Computed values

Substitutional As on the Ge site at the I3 (T2) (0001) stacking fault in Ge [P63/mmc] (charge +1, relative to its site in the bulk) was studied in HSE06 on r2SCAN geometries (VASP) (remark: not checked against measurements), where its relative energy of the site with local hexagonal stacking at a distance of 1.2 Å from the middle of the fault equals -0.004 eV and its segregation energy in a cubic-stacked layer 2.1 Å from the fault centre equals 0.012 eV.